Calculated properties

Within r²SCAN, a Zn atom (neighbours O at 1.86, 1.99, 2.05 and 2.11 Å; nearest metal Zn at 2.82 Å; 3.46 Å from the defect) at an O vacancy holding two H (charge +1; as two H on metals; the missing O was bonded to 2 Ga and 1 Zn; nearest metals Ga at 1.7 Å, Zn at 1.8 Å, Ga at 2.9 Å, Zn at 3.5 Å and Zn at 3.5 Å) in amorphous oxide of Ga and Zn in the atomic ratio 1:5 (remark: a learned potential made the glass; this form is never the stable one in HSE06) is found to have an integrated s spin density within the atom's PAW sphere of 0.000 electrons, a p component of the local spin magnetization in the PAW sphere of 0.001 electrons and a d-orbital spin population in the atom's PAW sphere of 0.007 electrons.